Simulation summary

compound & system & functional & remark & result \\
\hline
adsorbate-free α-quartz SiO$_{2}$(0001) closed by ≡Si-O-Si≡ bridges & band of the N-C stretch of CH2 bonded to C and N (mixed with the antisymmetric Si-N stretch of N bonded to two C and two Si; the 3rd highest in wavenumber of 3 such; one mode per cell) at the reacting site after the step Hf(NEtMe)4 → Hf(NEtMe)3* + NEtMe*, 1.4 nm² per periodic cell & r2SCAN+rVV10 & the product may have lower forms & average length of the bonds undergoing the stretching vibration 1.563 Å; Cartesian IFC between the bonded atoms in the bond direction 6.3 eV/Å² \\
germanium (001) (clean, 2x1 reconstruction) & band of the Ge-H stretch of GeH bonded to three Ge (one mode per cell) at the reacting site after the step PH3(g) → PH2* + H* (at the two atoms of one dimer (bare Ge and bare Ge)), 2.6 nm² per periodic cell & rev-vdW-DF2 & the product may have lower forms & average length of the bonds undergoing the stretching vibration 1.559 Å \\
silicon (001) (clean, 2x1 reconstruction) & band of the antisymmetric Si-C stretch of C bonded to four Si (mixed with the rock of SiH3 bonded to C; one mode per cell) at the reacting site after the step SiH4(g) → SiH3* + H* (at the two atoms of one dimer (bare Si and bare C)), 2.4 nm² per periodic cell & r2SCAN+rVV10 & the structure has an imaginary mode, so may not be a minimum; the product may have lower forms & average length of the bonds undergoing the stretching vibration 1.947 Å; Cartesian IFC between the bonded atoms in the bond direction 7.9 eV/Å²; participation of the named motion in the band 46 % \\
(0001) face of beta-Si$_{3}$N$_{4}$ carrying 6.0 NH$_{2}$ sites and 6.0 NH sites per nm² & band of the symmetric N-H stretch of hydrogen-bonded NH2 bonded to Hf and Si (one mode per cell) at the reacting site before the step N-HfCl3* + N2H4 → N-HfCl2(NHNH2)* + HCl (earlier: HfCl4 binds at N-H and loses Cl as HCl), 1.5 nm² per periodic cell & GGA-PBEsol & - & average length of the bonds undergoing the stretching vibration 1.033 Å \\